First-principles data

| formula | space group | case | method | result |
|---|---|---|---|---|
| Ba6Co6O17 | Cm | - | r2SCAN+U | E_f -1.95 eV per atom |
| SbOBr | P4/nmm | - | r2SCAN+D4 | D_calc 6.01 g/cm³; energy relative to competing phases 44 meV atom⁻¹ |
| CsCoCl3 | P63/mmc, hexagonal | double counting: following, kelvin: 600 | PBEsol+DMFT at 600 K, paramagnetic | largest long-lived local moment along one axis in paramagnetic DMFT 2.9 Bohr magnetons; maximum DMFT instantaneous local moment √⟨m_z²⟩ 2.89 Bohr magnetons |
| Li2SrAs2 | P21/m, monoclinic | - | HSEsol | D_calc 4.19 g/cm³; energy relative to competing phases 55 meV atom⁻¹ |
| O1-LiTiS2 | - | - | hybrid DFT (HSE06) | theoretical lowest direct bandgap 1.55 eV |
| CoPtO4 | P2/m | - | DFT (r2SCAN) | site magnetic moment (max.) 0.36 Bohr magnetons; magnetization 0.20 T; modulus of the electron spin polarization P(EF) 90 %; energetic preference for ferromagnetism over the lowest-lying alternative ordering 20 meV per magnetic atom |
| NaMnAs | P4/nmm, tetragonal | - | LAK | theoretical difference between the direct and fundamental band gaps (LAK) 0.44 eV |
| NaMg2B2 | P63/mmc | - | DFT (r2SCAN) | bulk elastic modulus 57 GPa |